m-hafnium oxide, arsenic replacing oxygen, O site with CN = 3, charge q = +5, As off-site after optimization, akin to a close interstitial–vacancy pair, carrier scattering excluded, defect conc. 1E20/cm³ by r2SCAN + T-matrix and Boltzmann transport (remark: this method missed its lab check on dopants that give free carriers; the host's anharmonic force constants fit less well than usual) -> average phonon-defect scattering rate at 1.5 THz due to the mass difference only 0.18 ns⁻¹, average phonon-defect scattering rate at 2 THz due to the mass difference only 0.73 ns⁻¹, average phonon-defect scattering rate at 3 THz due to the mass difference only 19 ns⁻¹, average phonon-defect scattering rate at 4 THz due to the mass difference only 14 ns⁻¹, average phonon-defect scattering rate at 6 THz due to the mass difference only 27 ns⁻¹, average phonon-defect scattering rate at 8 THz due to the mass difference only 42 ns⁻¹
(110)-oriented rutile TiO₂ whose fluorinated surface holds 5.2 terminal and 5.2 bridging F ligands per square nanometre, etch step *TiF + *O + HF(g) + H2O(g) → *TiF-F + *O-H + H2O(g) (HF splitting its H-F bond over TiF and O, with H2O as the proton's relay), 1.15 nm² surface cell by HSE06-D3(BJ)//r2SCAN+rVV10 (remark: not checked against measurements; sensitive to the slab's thickness; the product is barely a minimum; the surface is metastable, as it has a lower form) -> energy of the adsorbed products relative to the separated reactants, before desorption 0.29 eV
Ru(CO)4 adsorbed on Ru/Si-terminated CsCl-type RuSi(110) precovered with 6.2 CH3 per nm², surface cell area 0.97 nm² by RPBE//rev-vdW-DF2 (remark: the same calculation in rev-vdW-DF2 missed its lab check on clean surfaces; the surface itself rearranges; an adsorbed state may be short-lived) -> adsorption energy (negative values indicate binding) -0.02 eV
α-quartz SiO2(10-10) with 7.6 vicinal silanols per nm², after adsorbing 0.8 HF per nm², 1.31 nm² surface cell by r2SCAN+rVV10 (remark: from a provisional projection) -> average F–Si ICOHP of added F bonded to 1 Si -8.77 eV, mean ICOBI per F–Si bond, added F with 1 Si neighbors 0.64
reaction Ir(C2H4)2(acac)* → Ir(CH3C(O)CC(CH3)O)(C2H4)2* + H* on Ir(211) precovered with 7.7 O per nm², 1.82 nm² cell, acac: acetylacetonate by RPBE//rev-vdW-DF2 (remark: the reactant is unbound in this method, so this means little) -> reaction barrier measured from the adsorbed reactant 2.41 eV
a-In-Zn-O (cation ratio In:Zn = 2:1), O atom (bonded to 3 In and 1 Zn at 1.91 to 2.64 Å), defect-free, melt-quenched sample 6 by LAK on r2SCAN geometries (remark: such values missed their lab check; a learned potential made the glass) -> oxygen-17 quadrupolar coupling C_Q 3.34 MHz
gas-phase protolysis Rh(MeCp)(chd) + HI → Rh(chd)I + MeCpH, MeCpH: 1-methylcyclopentadiene, chd: 1,3-cyclohexadiene by ωB97X-D3(BJ) -> ΔS‡(298 K, 1 bar) relative to separated reactants on the singlet surface -148.7 J/(mol K), change in zero-point energy on going from the free reactants to the singlet transition state 0.1 kJ/mol
a-In-Zn-O (cation ratio In:Zn = 1:2), O atom (neighbours Zn at 1.94 Å (which has 4 O), In at 2.14 Å (5 O), In at 2.19 Å (6 O), Zn at 2.50 Å (4 O); 2.73 Å from the defect) at interstitial H (charge -1; as H on metal; nearest metals Zn at 1.6 Å, Zn at 1.7 Å, Zn at 3.2 Å, Zn at 3.2 Å and Zn at 3.2 Å) by r²SCAN (remark: not checked against measurements; a learned potential made the glass; usually not the lowest form at this charge; without the cell's charged background, about 0.2 eV higher per unit of positive charge; with the core hole its sign may differ) -> initial-state ΔBE(O 1s) vs. the O mean in the defect-free film -0.35 eV, initial-state O 1s core-level binding energy shift relative to the same atom in the defect-free structure -0.65 eV